Relaxed structures from a DFT study of N on S's site at the perfect screw dislocation in ZnS (F-43m)

They can include metastable forms and reference structures, such as a clean host or a free molecule. Learned potentials proposed many of the starting structures, and made any amorphous part.

The defect in the dipole's cell (NS287Zn288, charge -1), relaxed in r2SCAN:
576
Lattice="20.1315 -18.6379 1.9058 19.5898 18.6379 -1.9058 0 0 15.2456" pbc="T T T"
Zn 13.938 9.693 -0.685
Zn 27.183 9.739 -0.741
Zn 24.975 6.631 -0.646
S 24.977 8.966 -0.601
S 13.93 12.007 -0.626
S 22.776 5.845 -0.537
Zn 18.357 6.575 -0.534
S 18.359 8.905 -0.547
Zn 20.552 9.703 -0.516
Zn 16.118 12.776 -0.456
S 20.545 12.032 -0.402
Zn 22.735 12.829 -0.433
S 16.05 15.082 -0.175
S 22.688 15.159 -0.204
Zn 18.217 15.89 -0.116
S 1.865 -0.388 0.176
Zn 4.044 0.421 0.222
Zn 37.154 0.339 0.265
Zn 11.92 -2.743 0.399
S 34.976 -0.467 0.361
S 8.465 -0.351 0.411
S 4.027 2.747 0.447
S 29.72 -3.427 0.519
Zn 6.216 3.539 0.617
Zn 32.719 3.426 0.656
S 6.228 5.867 0.663
Zn 29.663 -5.738 0.767
Zn 30.532 0.277 0.791
S 32.709 5.772 0.795
S 30.523 2.636 0.865
Zn 8.438 6.629 0.878
Zn 10.652 9.777 0.929
Zn 28.296 6.601 1.032
Zn 9.793 -5.765 1.129
S 10.653 2.682 1.062
S 12.849 5.786 1.114
S 28.289 8.942 1.135
Zn 10.632 0.356 1.155
S 26.084 5.858 1.244
S 15.052 8.891 1.223
S 7.59 -6.56 1.31
Zn 12.863 3.452 1.264
Zn 26.089 3.525 1.296
Zn 15.051 6.565 1.273
Zn 23.863 9.732 1.321
S 9.807 -3.432 1.362
S 17.283 2.682 1.441
S 19.47 5.811 1.379
Zn 21.666 6.608 1.37
S 21.666 8.94 1.384
Zn 17.247 9.679 1.356
S 28.337 -0.367 1.498
S 23.893 2.745 1.464
Zn 19.478 3.48 1.489
S 17.24 12 1.451
S 23.858 12.066 1.451
Zn 19.421 12.797 1.517
Zn 5.28 -2.669 1.638
S 15.129 -0.459 1.567
S 21.745 -0.387 1.739
Zn 17.317 0.352 1.655
Zn 23.932 0.417 1.691
S 19.379 15.122 1.746
Zn 21.556 15.929 1.732
Zn 32.059 -2.892 1.776
S 19.67 -3.512 2.058
Zn 15.259 -2.764 2.073
Zn 21.86 -2.707 2.078
S 5.161 -0.361 2.108
S 38.273 -0.428 2.144
Zn 0.733 0.377 2.106
S 26.301 -3.453 2.215
Zn 19.739 -15.165 2.326
S 17.52 -6.64 2.346
Zn 19.712 -5.84 2.285
S 13.085 -3.558 2.311
Zn 28.498 -2.654 2.259
Zn 33.831 0.291 2.345
Zn 7.33 0.449 2.319
S 17.55 -15.962 2.377
S 19.742 -12.83 2.431
Zn 21.936 -12.032 2.44
S 21.942 -9.699 2.422
Zn 17.523 -8.972 2.448
S 24.135 -6.573 2.351
Zn 15.322 -12.096 2.54
Zn 24.141 -8.904 2.485
Zn 26.342 -5.787 2.455
S 33.826 2.643 2.531
S 7.332 2.767 2.534
S 15.326 -9.759 2.582
Zn 13.106 -5.875 2.554
S 31.676 -0.573 2.575
S 28.577 -9.677 2.671
S 30.806 -6.539 2.697
Zn 31.604 6.571 2.727
Zn 29.414 3.454 2.809
S 9.541 5.821 2.814
Zn 10.902 -8.925 2.868
Zn 9.536 3.488 2.921
S 29.402 5.802 2.905
S 11.738 8.93 2.867
S 10.903 -6.586 2.988
Zn 11.745 6.6 2.988
Zn 33.003 -5.561 3.123
Zn 13.935 9.714 3.095
Zn 27.183 9.737 3.066
S 13.932 12.03 3.123
Zn 6.468 -5.789 3.247
S 11.805 -0.52 3.214
S 13.968 2.653 3.203
S 27.201 2.754 3.188
S 16.16 5.783 3.196
Zn 24.977 6.629 3.163
S 24.978 8.964 3.209
N 32.991 -3.622 3.332
Zn 16.166 3.451 3.324
S 22.777 5.844 3.273
Zn 18.357 6.576 3.278
S 18.359 8.906 3.265
Zn 20.552 9.703 3.296
Zn 8.585 -2.622 3.425
Zn 13.982 0.312 3.423
Zn 27.224 0.428 3.404
S 20.592 2.715 3.408
Zn 22.786 3.512 3.366
S 20.545 12.033 3.41
Zn 16.118 12.786 3.362
Zn 22.735 12.83 3.378
S 6.417 -3.451 3.494
Zn 34.789 -2.913 3.607
S 18.444 -0.418 3.591
S 25.039 -0.365 3.612
Zn 20.632 0.386 3.622
S 16.049 15.102 3.555
S 22.687 15.159 3.607
Zn 18.223 15.892 3.657
Zn 18.556 -2.737 3.941
S 16.374 -3.545 3.997
S 22.986 -3.477 4.011
S 1.867 -0.39 3.983
Zn 4.045 0.42 4.031
Zn 25.185 -2.673 4.08
Zn 37.094 0.299 4.082
S 20.852 -15.93 4.219
S 20.825 -6.605 4.203
Zn 16.41 -5.869 4.248
Zn 23.023 -5.805 4.237
Zn 11.92 -2.744 4.21
S 34.925 -0.525 4.198
S 8.466 -0.35 4.221
Zn 16.429 -15.207 4.309
Zn 23.04 -15.128 4.261
S 23.047 -12.796 4.348
Zn 18.627 -12.072 4.345
Zn 20.83 -8.937 4.321
S 29.705 -3.454 4.315
S 4.025 2.745 4.257
S 16.433 -12.866 4.429
S 18.635 -9.736 4.351
S 25.252 -9.674 4.407
S 14.219 -6.654 4.448
S 27.451 -6.567 4.395
Zn 6.214 3.535 4.428
Zn 25.244 -12.005 4.459
Zn 14.217 -8.984 4.5
Zn 27.46 -8.899 4.547
Zn 29.659 -5.783 4.546
Zn 32.719 3.436 4.471
S 6.223 5.863 4.474
Zn 30.548 0.307 4.632
S 32.71 5.783 4.606
S 12.009 -9.726 4.742
S 30.519 2.664 4.675
Zn 8.432 6.616 4.69
Zn 10.635 9.731 4.744
Zn 28.296 6.604 4.836
Zn 9.793 -5.766 4.939
Zn 32.007 -3.152 4.929
S 10.654 2.683 4.872
S 12.848 5.79 4.923
S 28.289 8.945 4.944
Zn 10.632 0.357 4.965
S 15.044 8.904 5.02
S 7.591 -6.561 5.12
Zn 12.863 3.454 5.074
Zn 26.093 3.524 5.105
S 26.086 5.858 5.054
Zn 15.049 6.574 5.079
Zn 23.865 9.731 5.132
S 9.807 -3.432 5.173
S 19.471 5.812 5.191
Zn 21.667 6.607 5.181
S 21.667 8.94 5.195
Zn 17.243 9.679 5.164
S 28.341 -0.365 5.312
S 17.284 2.683 5.252
S 23.895 2.745 5.274
Zn 19.479 3.48 5.3
S 17.241 12.005 5.26
S 23.858 12.066 5.262
Zn 19.426 12.803 5.327
Zn 5.28 -2.669 5.449
S 15.13 -0.458 5.378
S 21.748 -0.386 5.549
Zn 17.317 0.353 5.466
Zn 23.936 0.418 5.501
S 19.368 15.128 5.545
Zn 21.552 15.93 5.539
S 19.672 -3.511 5.868
Zn 15.259 -2.763 5.884
Zn 21.862 -2.706 5.885
S 5.161 -0.362 5.918
S 38.282 -0.427 5.943
Zn 0.739 0.379 5.909
S 26.332 -3.445 6.024
Zn 19.725 -15.178 6.137
Zn 19.713 -5.838 6.095
S 13.086 -3.557 6.122
Zn 28.543 -2.626 6.101
Zn 33.785 0.311 6.143
Zn 7.331 0.447 6.13
S 17.539 -15.986 6.19
S 19.739 -12.838 6.242
S 21.943 -9.7 6.233
S 17.521 -6.638 6.157
S 24.141 -6.57 6.163
Zn 21.933 -12.035 6.251
Zn 17.525 -8.97 6.258
Zn 24.142 -8.903 6.296
Zn 26.348 -5.778 6.27
S 33.831 2.668 6.346
S 7.331 2.765 6.345
Zn 15.323 -12.091 6.35
S 15.328 -9.754 6.393
Zn 13.107 -5.874 6.365
S 31.641 -0.484 6.447
S 28.562 -9.691 6.484
S 30.765 -6.58 6.523
Zn 31.606 6.58 6.537
Zn 29.411 3.475 6.616
S 9.539 5.816 6.627
Zn 10.902 -8.923 6.677
Zn 9.535 3.483 6.733
S 29.401 5.82 6.716
S 11.737 8.919 6.684
S 10.903 -6.584 6.799
Zn 11.745 6.588 6.802
Zn 32.984 -5.857 6.942
Zn 13.943 9.674 6.919
Zn 27.184 9.738 6.877
S 11.805 -0.52 7.025
S 13.968 2.654 7.013
S 27.203 2.758 6.999
S 16.158 5.787 7.003
Zn 24.979 6.63 6.973
S 24.979 8.965 7.021
S 13.939 11.999 6.967
Zn 6.469 -5.79 7.058
S 32.921 -3.536 7.096
Zn 16.165 3.453 7.133
S 22.779 5.845 7.085
Zn 18.357 6.577 7.088
S 18.357 8.908 7.074
Zn 20.552 9.704 7.106
Zn 8.585 -2.623 7.236
Zn 13.982 0.313 7.234
Zn 27.228 0.43 7.218
S 20.593 2.715 7.219
Zn 22.787 3.513 7.176
S 20.544 12.035 7.22
Zn 16.131 12.779 7.168
Zn 22.736 12.83 7.189
S 6.417 -3.452 7.305
Zn 35.102 -2.77 7.399
S 18.444 -0.417 7.402
S 25.042 -0.362 7.423
Zn 20.633 0.387 7.431
S 16.08 15.099 7.405
S 22.685 15.16 7.415
Zn 18.258 15.899 7.48
S 16.375 -3.543 7.808
S 22.987 -3.476 7.818
Zn 18.557 -2.736 7.751
S 1.869 -0.388 7.791
Zn 4.046 0.42 7.841
Zn 25.184 -2.671 7.874
Zn 37.155 0.342 7.881
S 20.854 -15.928 8.028
S 20.827 -6.603 8.013
Zn 23.024 -5.804 8.047
Zn 11.92 -2.743 8.021
S 34.981 -0.466 7.977
S 8.465 -0.351 8.033
Zn 16.432 -15.197 8.114
Zn 23.042 -15.126 8.071
Zn 20.833 -8.935 8.131
Zn 16.412 -5.867 8.058
S 4.026 2.746 8.067
S 16.437 -12.857 8.239
S 23.047 -12.794 8.159
Zn 18.631 -12.067 8.154
S 18.637 -9.732 8.161
S 25.251 -9.672 8.22
S 27.456 -6.559 8.21
S 29.667 -3.431 8.162
Zn 6.215 3.535 8.239
Zn 25.244 -12.003 8.271
Zn 14.219 -8.98 8.311
S 14.22 -6.65 8.259
Zn 32.723 3.456 8.276
S 6.223 5.863 8.285
Zn 27.459 -8.893 8.362
Zn 29.665 -5.762 8.384
Zn 30.544 0.401 8.357
S 32.714 5.799 8.419
S 30.509 2.729 8.505
Zn 8.431 6.615 8.502
S 12.011 -9.718 8.554
Zn 10.634 9.726 8.561
S 10.653 2.681 8.685
S 12.849 5.785 8.736
Zn 28.296 6.609 8.651
Zn 9.793 -5.765 8.751
Zn 10.632 0.355 8.778
S 15.05 8.892 8.842
S 28.29 8.949 8.757
S 7.591 -6.56 8.931
Zn 12.863 3.45 8.886
Zn 26.092 3.527 8.914
S 26.086 5.861 8.866
Zn 15.052 6.562 8.894
Zn 23.865 9.732 8.943
S 9.807 -3.431 8.985
Zn 31.778 -2.7 9.046
S 19.47 5.812 9.001
Zn 21.667 6.608 8.992
S 21.666 8.942 9.006
Zn 17.247 9.676 8.977
S 28.354 -0.333 9.134
S 17.283 2.685 9.062
S 23.895 2.746 9.085
Zn 19.479 3.481 9.111
S 17.241 12.004 9.072
S 23.858 12.066 9.074
Zn 19.428 12.801 9.14
S 15.13 -0.457 9.19
Zn 5.28 -2.669 9.259
Zn 17.317 0.354 9.276
Zn 23.933 0.418 9.31
S 21.746 -0.386 9.359
S 19.381 15.127 9.367
Zn 21.562 15.931 9.354
S 19.673 -3.51 9.678
Zn 15.259 -2.762 9.695
Zn 21.863 -2.705 9.694
S 5.161 -0.362 9.729
Zn 0.753 0.384 9.722
S 26.296 -3.446 9.84
S 38.295 -0.421 9.754
Zn 19.741 -15.163 9.948
Zn 19.714 -5.837 9.906
S 13.086 -3.556 9.933
Zn 28.471 -2.604 9.923
Zn 33.831 0.304 9.928
Zn 7.331 0.447 9.941
S 17.553 -15.96 9.999
S 21.944 -9.697 10.045
S 17.522 -6.636 9.968
S 24.139 -6.569 9.975
S 19.744 -12.828 10.053
Zn 21.937 -12.03 10.063
Zn 17.528 -8.967 10.069
Zn 24.142 -8.901 10.109
Zn 26.345 -5.78 10.086
S 33.829 2.655 10.147
Zn 15.328 -12.083 10.16
S 15.33 -9.748 10.204
Zn 13.107 -5.872 10.176
S 31.655 -0.503 10.153
S 7.331 2.765 10.156
S 28.561 -9.69 10.296
S 30.763 -6.583 10.339
Zn 29.397 3.494 10.446
S 9.539 5.816 10.437
Zn 31.606 6.583 10.352
Zn 10.903 -8.92 10.49
Zn 9.535 3.483 10.545
S 29.398 5.832 10.537
S 11.738 8.917 10.496
S 10.903 -6.582 10.611
Zn 11.745 6.586 10.615
Zn 13.943 9.673 10.737
Zn 27.185 9.737 10.691
Zn 32.962 -5.848 10.767
S 11.804 -0.52 10.838
S 13.968 2.653 10.826
S 27.194 2.768 10.817
S 16.158 5.785 10.819
Zn 24.979 6.63 10.785
S 24.979 8.966 10.832
S 13.94 11.996 10.778
Zn 6.469 -5.79 10.87
Zn 16.166 3.451 10.947
S 22.779 5.845 10.895
Zn 18.357 6.576 10.9
S 18.358 8.906 10.887
Zn 20.552 9.704 10.919
S 32.926 -3.535 10.987
Zn 8.583 -2.623 11.049
Zn 13.982 0.312 11.046
Zn 27.216 0.441 11.03
S 20.593 2.715 11.03
Zn 22.787 3.513 10.987
S 20.544 12.035 11.034
Zn 16.129 12.775 10.985
Zn 22.735 12.831 11.002
S 6.414 -3.451 11.117
Zn 35.1 -2.761 11.245
S 18.443 -0.417 11.213
S 25.034 -0.359 11.237
Zn 20.632 0.387 11.243
S 16.089 15.096 11.226
S 22.683 15.16 11.234
Zn 18.265 15.899 11.301
S 16.375 -3.543 11.619
S 22.977 -3.476 11.632
Zn 18.557 -2.736 11.561
S 1.872 -0.387 11.606
Zn 25.17 -2.666 11.7
Zn 37.166 0.346 11.692
Zn 4.05 0.422 11.654
S 20.859 -15.924 11.84
S 20.825 -6.604 11.825
Zn 11.92 -2.743 11.833
S 34.985 -0.458 11.785
S 8.464 -0.351 11.845
Zn 16.433 -15.197 11.925
Zn 23.047 -15.124 11.883
Zn 20.832 -8.936 11.944
Zn 16.412 -5.867 11.87
Zn 23.021 -5.805 11.859
S 4.027 2.747 11.88
S 16.435 -12.858 12.05
S 23.049 -12.792 11.971
Zn 18.631 -12.067 11.966
S 18.636 -9.732 11.973
S 25.252 -9.671 12.032
S 27.456 -6.559 12.023
S 29.669 -3.43 11.976
Zn 25.246 -12.002 12.083
Zn 14.22 -8.979 12.123
S 14.22 -6.649 12.071
Zn 32.722 3.438 12.085
Zn 6.217 3.536 12.051
S 6.224 5.863 12.097
Zn 27.459 -8.892 12.175
Zn 29.665 -5.758 12.205
Zn 30.497 0.344 12.197
S 32.711 5.782 12.229
S 30.514 2.68 12.298
Zn 8.433 6.616 12.314
S 12.011 -9.716 12.367
Zn 10.634 9.73 12.372
S 10.653 2.682 12.497
S 12.848 5.786 12.55
Zn 28.294 6.609 12.474
Zn 9.794 -5.765 12.563
Zn 10.631 0.355 12.589
S 28.289 8.949 12.573
S 7.591 -6.56 12.743
Zn 12.863 3.451 12.699
Zn 26.086 3.532 12.733
S 26.084 5.864 12.681
Zn 15.05 6.568 12.709
S 15.046 8.897 12.663
S 9.807 -3.431 12.796
S 19.47 5.811 12.813
Zn 21.667 6.607 12.803
S 21.667 8.94 12.817
Zn 17.245 9.674 12.791
Zn 23.865 9.731 12.754
S 28.333 -0.374 12.936
S 17.284 2.682 12.874
S 23.892 2.747 12.899
Zn 19.479 3.48 12.923
S 17.241 11.999 12.884
S 23.858 12.066 12.885
Zn 31.781 -2.747 12.958
S 15.13 -0.458 13.002
Zn 19.424 12.803 12.954
Zn 5.278 -2.669 13.074
Zn 17.317 0.352 13.088
Zn 23.93 0.42 13.126
S 21.744 -0.386 13.172
S 19.367 15.127 13.194
Zn 21.55 15.93 13.173
S 19.668 -3.511 13.49
Zn 15.259 -2.764 13.507
Zn 21.857 -2.706 13.509
S 5.16 -0.362 13.544
Zn 0.752 0.384 13.536
S 38.292 -0.42 13.569
Zn 19.712 -5.839 13.718
S 13.086 -3.557 13.745
S 26.292 -3.451 13.651
Zn 33.839 0.3 13.748
S 17.553 -15.958 13.81
Zn 19.743 -15.162 13.759
S 17.52 -6.638 13.78
S 24.134 -6.572 13.786
Zn 28.493 -2.664 13.786
Zn 7.33 0.448 13.754
S 19.743 -12.827 13.865
Zn 21.938 -12.03 13.875
S 21.943 -9.698 13.857
Zn 17.525 -8.97 13.881
Zn 24.142 -8.903 13.922
Zn 26.34 -5.783 13.898
Zn 15.324 -12.09 13.972
S 15.328 -9.754 14.015
Zn 13.107 -5.874 13.988
S 31.667 -0.524 13.955
S 33.828 2.649 13.959
S 7.331 2.766 13.969
S 28.562 -9.691 14.107
S 30.768 -6.583 14.15
S 9.54 5.818 14.249
Zn 31.605 6.571 14.163
Zn 10.903 -8.921 14.304
Zn 29.411 3.457 14.257
S 29.402 5.803 14.346
S 11.738 8.921 14.307
S 10.903 -6.583 14.423
Zn 9.535 3.485 14.357
Zn 11.744 6.593 14.427
Zn 32.979 -5.867 14.597
S 11.805 -0.52 14.649
S 13.968 2.653 14.637
S 27.198 2.758 14.625
S 16.159 5.783 14.63
Zn 6.469 -5.79 14.681
Zn 27.22 0.432 14.835
S 20.591 2.715 14.842
Zn 16.166 3.45 14.758
Zn 22.784 3.513 14.801
S 32.94 -3.562 14.867
S 6.416 -3.452 14.928
Zn 8.585 -2.622 14.859
Zn 13.982 0.312 14.857
S 18.443 -0.419 15.026
S 25.036 -0.363 15.047
Zn 35.112 -2.782 15.074
Zn 20.631 0.386 15.056
S 16.374 -3.545 15.432
S 22.975 -3.478 15.445
Zn 18.556 -2.738 15.375
Zn 25.169 -2.673 15.511
S 20.822 -6.605 15.637
S 20.859 -15.924 15.652
Zn 16.432 -15.2 15.739
Zn 23.047 -15.124 15.695
Zn 16.41 -5.87 15.682
Zn 23.019 -5.807 15.671
S 23.05 -12.793 15.783
Zn 18.629 -12.069 15.778
S 18.634 -9.734 15.785
S 25.254 -9.672 15.843
Zn 20.83 -8.937 15.755
S 27.457 -6.561 15.829
S 16.433 -12.861 15.861
Zn 25.247 -12.001 15.895
Zn 14.217 -8.984 15.935
S 14.219 -6.654 15.882
Zn 27.462 -8.891 15.987
S 12.01 -9.726 16.178
